## Al3B3N4P2 [P3m1]
TPSS results
average DOS within approximately ±0.4 eV of the Fermi level: 0.141 states/eV per atom